Calculated properties

## HfO<sub>2</sub> (hafnium oxide), film with its surfaces parallel to the (010) planes, ca. 8 Å thick, outermost hafnium exchanged for tungsten
HSE06@PBE results
EA: 3.24 eV

## (11-20)-oriented BeCdSSe surface (R3m), 3.9 Å slab
PET-OMat-S+D3(BJ) (machine-learned potential) results
surface energy σ: 0.45 J m⁻²